DFT results

[r2SCAN+rVV10] α-cristobalite SiO2(101) with 4.9 Q³ silanols/nm², Cl atom (bonded to V; accepting an H bond from O; one of 3 alike) of intact adsorbed VOCl3, coverage 0.61 per nm²: chlorine–vanadium bond length = 2.22 angstrom, H···acceptor distance of the hydrogen bond accepted from O = 2.51 angstrom, Δz above the uppermost heavy atom of the adsorbate-free surface = 2.2 angstrom